TlAcI4 (space group C2/m, no. 12) by HSE06 -> calculated Eg (direct) 3.25 eV, calculated E_gap with SO coupling 2.95 eV, calculated minimum vertical band gap in the presence of SOC 3.10 eV
La4SiBiN (space group Cmcm) by r2SCAN+rVV10 -> ΔEf -1.0 eV atom⁻¹
Rb3PrSm2Se6 (space group C2/m) by HSE06 (remark: 4f levels left out) -> calculated Eg (direct) 3.08 eV
YZr2RhPt2Zn3 (space group Amm2, no. 38) by r2SCAN -> ε1 at 633 nm 1.7, Im(ε) at 633 nm 19
C13H12BrF3O2 (space group P21, no. 4) by r2SCAN+rVV10 -> electron effective mass mn* (density of states) 8.5 m_0, effective conduction band density of states (300 K) 6.2e+20 cm^-3, energy difference between the first and second conduction bands 0.00 eV, hole mass 19 m_0, valence-band density-of-states effective mass 13 m_0, effective DOS Nv (T = 300 K) 1.1e+21 cm^-3
AlSnBrCl4 (space group C2/m, no. 12) by r2SCAN+rVV10 -> EFG Vzz (Al) 0.81 ×10²¹ V/m², EFG asymmetry parameter η at the Al site 0.82, magnitude of e²qQ/h at the Al site 2.87 MHz, highest Al NQR frequency 0.781 MHz, EFG Vzz (Sn) -13.2 ×10²¹ V/m², EFG asymmetry parameter η at the Sn site 0.81
Ni2In-type Co2Ge by HSE06 -> calculated bandgap energy 0.0 eV; vs measured: band gap = 0 eV (hexagonal, metallic, no gap)
PbAcCu2F8 (space group I-4, no. 82) by r2SCAN+U -> density of electronic states at εF 0.86 per eV per atom
C16H14F3N5O (space group P21, no. 4) by r2SCAN+rVV10 -> volume per atom 10 Å³ per atom
Ag13Al3 (space group Amm2, no. 38) by r2SCAN -> average partial charge on silver by Bader partitioning -0.22 e, average partial charge on aluminum by Bader partitioning 0.96 e
BaSr2CdBr8 (space group P2/m, no. 10) by r2SCAN+rVV10 -> ΔE_hull 89 meV atom⁻¹, cohesive energy of the solid 3.63 eV atom⁻¹, crystal density 4.10 g/cm3
C18H18AuN6NaO2S6 (space group P-1) by r2SCAN+rVV10 -> volume per atom 12 Å³ per atom
Ti4Nb3In (space group P4/mmm, no. 123) by r2SCAN -> unscreened Drude plasma energy 3.17 eV, lowest of the three principal unscreened plasma energies 3.10 eV, lowest plasmon energy ħω_pl 18.17 eV, plasmonic figure of merit −ε′/ε″ at 633 nm 0.30, solar absorptance of an opaque sample 36 %, luminous transmittance T_lum for a 10 nm thin film 25 %
Sr2Ni4SnAs3 (space group P-4m2, no. 115) by r2SCAN -> ε1 at 633 nm -3.7, Im(ε) at 633 nm 9.8
LiBa2AlSi2 (space group Ibam, no. 72) by r2SCAN -> product of resistivity and electron mean free path along the least favourable axis 411 ×10⁻¹⁶ Ω m²
LaYC (space group C2/m) by r2SCAN+rVV10 -> average partial charge on lanthanum by Bader partitioning 1.08 e, average partial charge on yttrium by Bader partitioning 1.17 e, average partial charge on carbon by Bader partitioning -2.21 e